When Ag3SiTe4 (I-42m) is calculated with r2SCAN+rVV10, the reflectance (450 nm) is 25 %, the reflectance (550 nm) is 24 %, the reflectance (633 nm) is 25 % and the reflectance (650 nm) is 25 %.

When AuPdScY (Amm2) is calculated with r2SCAN meta-GGA, the reflectance (450 nm) is 43 %, the reflectance (550 nm) is 53 %, the reflectance (633 nm) is 54 % and the reflectance (650 nm) is 54 %.

When MnWP2 (P63/mmc) is calculated with r2SCAN meta-GGA, the reflectance (450 nm) is 48 %, the reflectance (550 nm) is 47 %, the reflectance (633 nm) is 48 % and the reflectance (650 nm) is 47 %.

When BiPt8La3 (R3m) is calculated with r2SCAN meta-GGA, the reflectance (450 nm) is 54 %, the reflectance (550 nm) is 53 %, the reflectance (633 nm) is 53 % and the reflectance (650 nm) is 52 %.

When In3Pt3Sr (Pmmn) is calculated with r2SCAN meta-GGA, the reflectance (450 nm) is 51 %, the reflectance (550 nm) is 61 %, the reflectance (633 nm) is 67 % and the reflectance (650 nm) is 67 %.

We ran r2SCAN meta-GGA on W3Nb (P4/mmm) and found that its reflectance (450 nm) is 53 %, its reflectance (550 nm) is 55 %, its reflectance (633 nm) is 59 % and its reflectance (650 nm) is 60 %.

We ran r2SCAN meta-GGA on Al3GaAg2 (P21/m) and found that its reflectance (450 nm) is 72 %, its reflectance (550 nm) is 73 %, its reflectance (633 nm) is 71 % and its reflectance (650 nm) is 71 %.

When Ga2CaBa (Cmcm) is calculated with r2SCAN meta-GGA, the reflectance (450 nm) is 47 %, the reflectance (550 nm) is 52 %, the reflectance (633 nm) is 50 % and the reflectance (650 nm) is 49 %.

We ran r2SCAN meta-GGA on CuMnSrAs2 (I-4m2) and found that its reflectance (450 nm) is 35 %, its reflectance (550 nm) is 32 %, its reflectance (633 nm) is 29 % and its reflectance (650 nm) is 28 %.

When Al2Ag (P3m1) is calculated with r2SCAN meta-GGA, the reflectance (450 nm) is 77 %, the reflectance (550 nm) is 78 %, the reflectance (633 nm) is 80 % and the reflectance (650 nm) is 80 %.

We ran r2SCAN meta-GGA on AlV6Sb (Pm-3) and found that its reflectance (450 nm) is 58 %, its reflectance (550 nm) is 59 %, its reflectance (633 nm) is 61 % and its reflectance (650 nm) is 61 %.

We ran r2SCAN meta-GGA on RuCr2V3 (P4/mmm) and found that its reflectance (450 nm) is 61 %, its reflectance (550 nm) is 61 %, its reflectance (633 nm) is 60 % and its reflectance (650 nm) is 59 %.